Compound	Symmetry	Method	Result
SnAgTb	P6₃mc	r²SCAN	d_NN(Ag–Sn) 2.81 Å; d_NN(Tb–Ag) 3.05 Å
CrTlK₂Br₆	P2₁/c	HSE06	maximum absolute site-projected moment within Cr spheres 2.95 μ_B
Pd₂CaSb₂	P4/nmm	r²SCAN	d_NN(Pd–Sb) 2.59 Å; d_NN(Ca–Pd) 3.41 Å
HfCr₂MgS₆	R3	r²SCAN	elastic constant C11 149 GPa; elastic constant C12 61.1 GPa; elastic constant C13 63.9 GPa; elastic constant C33 141 GPa; elastic constant C44 53.6 GPa; elastic constant C14 -8.5 GPa
Co₂MoNb₃	Fmm2	r²SCAN	unscreened free-carrier plasma energy ħω_p 3.35 eV; lowest of the three principal unscreened plasma energies 3.19 eV; lowest volume plasmon energy E_p 10.43 eV; plasmonic quality factor −ε_1/ε_2 at 633 nm 0.13; solar absorptance at zero transmittance 35 %; luminous transmittance T_lum for a 10 nm thin film 14 %
Ba₆AsTe₂At₃	C2/m	r2SCAN+rVV10	mean atoms-in-molecules (AIM) charge on Ba 1.28 e; mean atoms-in-molecules (AIM) charge on As -1.98 e; mean atoms-in-molecules (AIM) charge on Te -1.52 e; mean atoms-in-molecules (AIM) charge on At -0.88 e
FeVP₄O₁₄	P1	r2SCAN+U	shear modulus μ 41.2 GPa; Young modulus 102 GPa; Poisson ratio 0.24; calculated density 2.95 g/cm³; K 54.8 GPa; Ranganathan–Ostoja-Starzewski anisotropy index 2.1
CuPt₂Si₄	Cc	r²SCAN	zz component of the Cu electric-field-gradient tensor in its principal axis system -5.16 ×10²¹ V/m²; (V_xx − V_yy)/V_zz at the Cu site 0.67; magnitude of the Cu quadrupole coupling constant 27.4 MHz; highest ν_NQR(Cu) 14.7 MHz
VCo3In2	P4/mmm	r²SCAN	magnitude of the In quadrupole coupling constant 80.8 MHz; highest ν_NQR(In) 13.5 MHz
La3AuIn3	C2/m	r²SCAN	per-atom electron population of the occupied In(5s) states 1.2; E_F-referenced center of mass of the occupied In 5s partial DOS -5.38 eV; per-atom electron population of the occupied In(5p) states 2.3; E_F-referenced center of mass of the occupied In 5p partial DOS -1.56 eV
RuTaTi₂	P4/mmm	r²SCAN	reflectance at 450 nm 59 %; reflectance at 550 nm 53 %; reflectance at 633 nm 55 %; reflectance at 650 nm 55 %
V₂MnK₂O₇	P4̄2₁m	r2SCAN+U shifted to the HSE06 gap	index of refraction at 589 nm for light polarized perpendicular to the c-axis 1.88; refractive index for 589 nm light polarised parallel to the c-axis 1.85
SnHgAg₂Te₃S	Cm	r2SCAN+rVV10	K 39.8 GPa
KNaMgCl4	P21/m	r2SCAN+rVV10	m_e* 0.44 m0
Co2NiCu	P4mm	r²SCAN	volume-specific absorption cross-section σ_abs/V of a small sphere in H₂O (400–700 nm) 16 μm²/μm³; volume-specific absorption cross-section σ_abs/V of a small sphere in H₂O (700–1350 nm) 3.2 μm²/μm³
InLaBa₂Se₅	Cmc2₁	r2SCAN+rVV10	occupied In 5s band center relative to the valence band maximum -5.70 eV; per-atom electron population of the occupied In(5p) states 1.6; per-atom electron population of the occupied Se(4p) states 4.9; occupied Se 4p band center relative to the valence band maximum -1.39 eV